We ran r2SCAN+U on Li2CdFeF6 (P1) and found that its energy above hull is 43 meV/atom and its density is 4.37 g/cm³.
We ran r²SCAN on RuPtP (Pnma) and found that its mean Bader charge (Ru) is 0.17 e, its mean Bader charge (Pt) is -0.30 e and its mean Bader charge (P) is 0.13 e.
We ran r²SCAN on BaGaSbO5 (C2/c) and found that its energy above hull is 37 meV/atom, its cohesive energy is 4.91 eV/atom, its density is 5.95 g/cm³ and its formation energy with spin-orbit coupling is -2.199 eV/atom.
When C18H22N2O6 (C2) is calculated with r2SCAN+rVV10, the mean electron mass is 24.00 m_e.
When ScAu2Al2 (I4/mmm) is calculated with r²SCAN, the interband ε2 (3 eV) is 11 and the interband ε2 (5 eV) is 7.7.
When CeEr2YN4 (P2/m) is calculated with r²SCAN (remark: 4f levels left out), the calculated band gap is 0.0 eV.
When KC2N2I (C2/m) is calculated with r2SCAN+rVV10, the mean electron mass is 1.00 m_e.
When sarcopside-type Ni3(PO4)2 (P21/c) is calculated with r2SCAN+U, the elastic constant (C44) is 75.1 GPa, the elastic constant (C55) is 67.6 GPa, the elastic constant (C66) is 58.8 GPa, the elastic constant (C15) is -27.8 GPa, the elastic constant (C25) is -16.6 GPa and the elastic constant (C35) is -23.2 GPa.